Calculated properties

## Mo(CO)6 adsorbed on bare Ge(100), with buckled dimers (p(2×2)), coverage 0.78 per nm², intact
RPA+rSE@PBEsol//r²SCAN+rVV10 results
remark: not checked against measurements; at best metastable, as a reacted form is lower in r2SCAN+rVV10
energy of adsorption, negative when adsorption is favorable: -0.48 eV

## SiH3(NMe2) adsorbed on chlorinated rutile TiO2(110), with 2.6 terminal Cl and 2.6 bridging Cl per nm², coverage 0.87 per nm², reacted: split into SiC2H8N (on O) and H (on O), 1 Si-H bond opened
RPBE-D3//r²SCAN+rVV10 results
remark: not checked against measurements; electrons probably enter the slab's conduction band, so it's sensitive to the cell and method; depends on the slab's thickness; other products may be lower
E_ads for reactive adsorption from the gas phase (negative if exothermic): -1.53 eV

## amorphous InGaZnO4 (cooled at 3 K/ps), O atom (bonded to 3 Ga; 3.21 Å from the defect) at an O vacancy holding one H (charge +1; as H on metal; the missing O was bonded to 2 In and 1 Zn; nearest metals Zn at 2.1 Å, In at 2.1 Å, In at 2.1 Å, Ga at 3.0 Å and Zn at 3.5 Å)
DFT-r2SCAN results
remark: not checked against measurements; a learned potential made the glass; without the cell's charged background, about 0.2 eV higher per unit of positive charge; with the core hole its sign may differ
O 1s XPS binding energy shift (initial-state approximation) referenced to the mean of all O sites in the defect-free film: 1.25 eV
O 1s binding energy shift without final-state effects, relative to the same atom in the absence of the defect: 0.26 eV

## the bcc W(110) / about 5 Å of melt-quenched TaN / bcc W(110) junction, the lowest in energy of 3 small samples, listed from the bottom up, close-packed rows parallel
r²SCAN + Landauer transport results
remark: this method missed its lab check on sharp joins of pure metals; a learned potential made the glass; the film has reacted with the leads
resistance–area product (RA): 3.70 fΩ m²
electron reflection coefficient R (mean): 74.8 %
Landauer conductance per unit area: 0.2020 ×10¹⁵ S/m²

## polar orthorhombic (Pca21) HfO2 with Al on 6.25% of the cation sites, Sc on 6.25% of the cation sites and compensating vacancies on 3.12% of the O sites, stress-free, one quasi-random Hf28Al2Sc2O62 cell, uniform polarization reversal with the polar and spacer layers swapping roles
r²SCAN+rVV10 results
transition-state cell volume normalized per cation site: 32.95 Å^3
theoretical VBM–CBM gap (at the transition state): 4.55 eV

## the aqueous reaction H2O2 + Si(OH)3(CH2SiH3) → H2O + Si(OH)3(OCH2SiH3), undissociated molecules at 1 mol/L in pure water, no explicit solvent
PBE0-D3(BJ)/SMD//B3LYP-D4 results
remark: checked against only a few measurements
Gibbs free energy of reaction at 25 °C: -299.4 kJ/mol

## regular Zn-O bond near the a-Al2O3/a-InGa3Zn2O8 interface, 0.5 Å into the amorphous InGa3Zn2O8 from interface 2, total charge 0, reaction: among the atoms of Zn-O + H2O, a step that breaks O-Al, Al-O and O-H and forms In-O, O-Al and O-H
RPBE results
remark: one path at one site in one model; not checked against measurements
energy of the initial state with respect to the neutral site plus free H2O: 1.16 eV
E_FS relative to neutral site + H2O(g): 1.35 eV

## reaction Al(CH3CH(CH2)CH3)3Cl* → Al(CH3CH(CH2)CH3)2Cl* + CH3CH(CH2)CH3* on Al-terminated θ-CuAl2(001)
rev-vdW-DF2 results
remark: this method puts whole depositions too far uphill
reaction energy relative to isolated adsorbed species, without coadsorbate interactions: -0.43 eV

## Si dangling bond bonded to two Si atoms and one Ge atom near the interface of a HfO2/SiO2 gate stack on strained Si0.75Ge0.25(001), Si0.75Ge0.25 at the in-plane lattice constant of Si, 0.4 Å into the Si0.75Ge0.25 from interface 1, the upper (001) face of Si0.75Ge0.25 against SiO2, total charge 0, reaction: among the atoms of Si• + HF, a step that breaks Ge-Si, Hf-F and O-H and forms Si-F and Si-H
HISS results
remark: one path at one site in one model; not checked against measurements
reaction energy: 1.00 eV

## O diffusion along the Σ5 (310)[001] symmetric tilt grain boundary in fcc Cu
RPBE results
remark: the same calculation in r2SCAN missed its lab check
interstitial O E_m ∥ [001]: 0.27 eV
interstitial O E_m ∥ [1-30]: 0.60 eV

## nickel disilicide, A-type step on the (111) surface, CaF2-type, unreconstructed vicinal (112), 8.8 Å wide terraces terminated by a complete Si-Ni-Si trilayer, stoichiometric monolayer-high step, lowest-energy edge (PBEsol, midpoint of the chemical potential range), least coordinated atom Si (CN = 5)
r²SCAN+rVV10 on rescaled PBEsol geometries results
remark: such dipoles came out smaller than the few measured ones
dipole moment per step-edge period μ_step (positive for a work function decrease): -0.272 D

## Al (Fm-3m), V migration by the vacancy mechanism, path: the lowest for long-range travel, on Al's site, paired with a vacancy of Al
RPBE results
remark: the same calculation in PBEsol missed its lab check
activation volume for migration (positive when the barrier increases with pressure): 6.5 Å^3
strain derivative of the migration barrier for biaxial strain in the (111) plane (tensile positive), minimum over orientations: -52 meV/%
strain derivative of the migration barrier for biaxial strain in the (111) plane (tensile positive), maximum over orientations: -14 meV/%
minimum strain derivative of the migration barrier over orientations, uniaxial stress along [100] (tensile strain positive): -72 meV/%
maximum strain derivative of the migration barrier over orientations, uniaxial stress along [100] (tensile strain positive): 23 meV/%